1. Pd5PtCu4 in P2/m: r²SCAN (remark: doubtful: it includes the strain energy of another functional's geometry) ΔH_mix relative to Pt3Cu2 (R-3m) and Pd3Cu2 (R-3m) -1.694 meV per atom
2. Pd2PtCu2 in Pm: MS1 (remark: doubtful: it includes the strain energy of another functional's geometry) ΔH_mix relative to Pt3Cu2 (R-3m) and Pd3Cu2 (R-3m) -9.486 meV per atom